First-principles data

Calculations on an adsorbed Ti monomer on Pt(111) stretched biaxially by 3% with DFT-PBEsol yield a closest Pt separation at the energetically most favourable adsorption site of 2.32 Å, a had at the global-minimum site (zero at the clean surface's outermost atom) of 1.35 Å, a net atomic charge from Bader analysis at the most stable site of 1.37 e, a size of the adatom's Hirshfeld spin moment at its lowest-energy binding site of 0.00 μB and a hcp−fcc hollow-site energy difference of -0.077 eV.